germanium monoxide (GeO) in Pca2<sub>1</sub>, (1 2 0) slab, terminated by Ge over O by r2SCAN+rVV10 -> outer atoms move out from slab middle (Ge) 0.02 Å
Sc<sub>2</sub>Pt in Pnma, (1 0 0) slab, terminated by Sc over Sc and Pt by DFT (r2SCAN) -> outer atoms move out from slab middle (Sc) -0.34 Å
KInTe2 in I4/mcm, (100) surface, ending in Te over KIn by r2SCAN+rVV10 -> outer atoms move out from slab middle (Te) 0.05 Å
Ru6AlSi5 in Immm, (100) surface, ending in Ru6AlSi5 over Ru6AlSi5 by DFT (r2SCAN) -> outer atoms move out from slab middle (Ru) -0.07 Å, outer atoms move out from slab middle (Al) 0.13 Å, outer atoms move out from slab middle (Si) -0.01 Å
T′-neodymium cuprate, (0 0 1) slab, terminated by a half layer of CuO<sub>2</sub> over Nd by DFT (r2SCAN) -> outer atoms move out from slab middle (Cu) -0.04 Å, outer atoms move out from slab middle (O) -0.33 Å
Fe10Si in C2/m, (51-1) surface, ending in Fe10Si over Fe10Si by DFT (r2SCAN) -> outer atoms move out from slab middle (Fe) -0.01 Å, outer atoms move out from slab middle (Si) -0.05 Å
La<sub>5</sub>Tl<sub>3</sub> in I4/mcm, (1 0 0) slab, terminated by La over Tl by DFT (r2SCAN) -> outer atoms move out from slab middle (La) -0.34 Å
ordered GeTe<sub>0.75</sub>S<sub>0.25</sub> in P2/c, (0 0 1) slab, terminated by Ge over Ge and Te<sub>3</sub>S by r2SCAN+rVV10 -> outer atoms move out from slab middle (Ge) -0.32 Å
Au<sub>2</sub>TiAl in Fm-3m, (1 1 0) slab, terminated by Au<sub>2</sub>TiAl over Au<sub>2</sub>TiAl by DFT (r2SCAN) -> outer atoms move out from slab middle (Au) 0.02 Å, outer atoms move out from slab middle (Ti) -0.07 Å, outer atoms move out from slab middle (Al) -0.08 Å
Pd<sub>5</sub>AlGe in P4/mmm, (1 1 2) slab, terminated by 2 Pd over PdAlGe by DFT (r2SCAN) -> outer atoms move out from slab middle (Pd) -0.08 Å
Ta2CrB2 in P4/mbm, (100) surface, ending in half a plane of Cr over B by DFT (r2SCAN) -> outer atoms move out from slab middle (Cr) -0.19 Å
PZT 50/50 (Pb<sub>2</sub>ZrTiO<sub>6</sub>) in P4mm, (1 1 0) slab, terminated by a half layer of Pb<sub>2</sub>O<sub>2</sub> over ZrTiO<sub>4</sub> by DFT (r2SCAN) -> outer atoms move out from slab middle (Pb) -0.09 Å, outer atoms move out from slab middle (O) 0.04 Å
BaCrS<sub>2</sub> in P4/nmm, (0 0 1) slab, terminated by S over Ba by DFT (r2SCAN) -> outer atoms move out from slab middle (S) -0.01 Å
ordered SnTe<sub>0.2</sub>Se<sub>0.8</sub> in I4, (1 1 0) slab, terminated by a half layer of SnTe over SnSe by r2SCAN+rVV10 -> outer atoms move out from slab middle (Sn) -0.18 Å, outer atoms move out from slab middle (Te) 0.05 Å
Y2Rh3Pt in R-3m, (01-12) surface, ending in half a plane of Rh over Y by DFT (r2SCAN) -> outer atoms move out from slab middle (Rh) -0.20 Å
Ca<sub>6</sub>Se<sub>5</sub>S in C2/m, (1 3 1) slab, terminated by Ca<sub>6</sub>Se<sub>5</sub>S over Ca<sub>6</sub>Se<sub>5</sub>S by r2SCAN+rVV10 -> outer atoms move out from slab middle (Ca) -0.08 Å, outer atoms move out from slab middle (Se) 0.07 Å, outer atoms move out from slab middle (S) -0.05 Å
ordered Ag<sub>2</sub>Te<sub>0.5</sub>S<sub>2.5</sub> in I4/m, (1 1 0) slab, terminated by Ag over S, S, Ag and TeS by DFT (r2SCAN) -> outer atoms move out from slab middle (Ag) -0.17 Å
bismuth oxysulfide (Bi<sub>2</sub>O<sub>2</sub>S) in I4/mmm, (1 0 3) slab, terminated by O over Bi by DFT (r2SCAN) -> outer atoms move out from slab middle (O) 0.09 Å
Ru<sub>3</sub>Sn<sub>7</sub> in Im-3m, (1 1 0) slab, terminated by a half layer of Sn over Ru by DFT (r2SCAN) -> outer atoms move out from slab middle (Sn) -0.19 Å
CuSn<sub>2</sub>As<sub>3</sub> in Cc, (0 1 0) slab, terminated by As over CuSnAs by r2SCAN+rVV10 -> outer atoms move out from slab middle (As) 0.05 Å
VSiF<sub>6</sub> in R-3, (11-20) slab, terminated by F over F and F by r2SCAN+U -> outer atoms move out from slab middle (F) -0.06 Å
C<sub>30</sub>H<sub>26</sub>Cu<sub>3</sub>N<sub>4</sub>O<sub>10</sub> in P-1, (0 1 -1) slab, terminated by H (out of CH) over H (out of CH<sub>2</sub>), a half layer of H, C, C (out of CH) and 2 H by r2SCAN+rVV10 -> outer atoms move out from slab middle (H) 0.11 Å
TmCuGe in P6<sub>3</sub>/mmc, (10-10) slab, terminated by a half layer of Tm over CuGe by DFT (r2SCAN) -> outer atoms move out from slab middle (Tm) -0.36 Å
VCrB<sub>3</sub> in Cmcm, (1 3 1) slab, terminated by B over CrB<sub>2</sub> by DFT (r2SCAN) -> outer atoms move out from slab middle (B) -0.06 Å